Sc2AgGa3 (space group P3m1) by DFT-PBEsol -> density of states within about 0.2 eV of the Fermi energy 0.320 states/eV per atom, modulus of rigidity (Hill average) 55.05 GPa, Hill-averaged Young's modulus 137.4 GPa, elastic stiffness coefficient c11 174.0 GPa, elastic stiffness coefficient c12 81.06 GPa, elastic stiffness coefficient c13 47.79 GPa
NiAs-type SnCu (space group P63/mmc) by HSE03 (remark: doubtful: the k-mesh, or the interpolation on it, may be too coarse) -> density of states within about 0.2 eV of the Fermi energy 0.278 states/eV per atom, mean carrier speed at the Fermi energy 12.92 10⁵ m/s
PbTe4Zn3 (space group R3m) by hybrid DFT (HSE06) -> D_calc 5.779 g cm⁻³, average nearest-neighbour interatomic distance 2.718 Å, unit-cell parameter a 4.388 Å, unit-cell parameter c 47.23 Å, avg. NN distance at the Pb site (4 neighbors) 3.139 Å
MgSSe2Zn2 (space group Cm) by DFT (r2SCAN) (remark: without LO-TO splitting) -> highest-frequency Γ mode without LO–TO splitting 340 cm^-1
TaPdSi (space group P-62m), on the lattice of ZrPdSi by DFT-PBEsol (remark: doubtful) -> ρ(300 K) 391.3 micro-ohm cm
HfPt6Sr3Ti2 (space group Cmmm) by PET-OMat-S (machine-learned potential) -> modulus of rigidity (Hill average) 32.62 GPa, Hill-averaged Young's modulus 87.30 GPa, maximum zone-centre phonon frequency ω_max of the modelled cell 234.5 cm^-1, ΔE_mix vs. P4/mmm SrHfPt2 and P4/mmm SrTiPt2 5.011 meV/atom, VRH Poisson's ratio 0.338, polycrystalline longitudinal sound velocity 3.424 km s⁻¹
Mg3Y2Lu (space group P4/mmm) by DFT-PBEsol -> incompressibility 44 GPa
VRuCoSi3 (space group R3m), at 12 GPa by DFT (LDA) -> volume per atom 12.9 Å³ per atom
HfMo5 (space group P4/mmm) by PET-OMat-S (machine-learned potential) -> modulus of rigidity (Hill average) 88.41 GPa, Hill-averaged Young's modulus 233.3 GPa, elastic stiffness coefficient c11 375.1 GPa, elastic stiffness coefficient c12 144.6 GPa, elastic stiffness coefficient c13 137.9 GPa, elastic stiffness coefficient c33 346.9 GPa
WTaAl10 (space group P312) by HISS -> volume per atom 15.4 Å³ per atom
In3PSb2 (space group I-4m2) by DFT-PBEsol -> elastic stiffness coefficient c44 29.56 GPa, VRH Poisson's ratio 0.297, HV (empirical estimate) 3.477 GPa, polycrystalline longitudinal sound velocity 3.816 km s⁻¹, transverse sound velocity vt of the polycrystalline aggregate 2.052 km s⁻¹, Debye temperature ΘD from the average sound velocity 216.4 K
Au2Si2Y (space group I4/mmm), with the lattice vectors of YCu2Si2 by hybrid DFT (HSE06) -> calculated bandgap energy 0.00 eV
Bi3O2S4Y (space group Cm) by DFT-PBEsol -> E_form -1.16 eV atom⁻¹
ZnAl2Te4 (space group P-42m) by DFT-PBEsol -> volume per atom 29.8 Å³ per atom
CsKNa4Rb2Te4 (space group I4mm) by DFT (r2SCAN) -> lowest zone-center optical phonon frequency (negative if imaginary) 44.86 cm^-1, ⟨ε∞⟩ 3.878, direction-averaged n(0) 1.969, birefringence (ne − no) -0.017
AsFeGa2S3 (space group Cm) by DFT (r2SCAN) (remark: not the ground state) -> E_form -0.52 eV atom⁻¹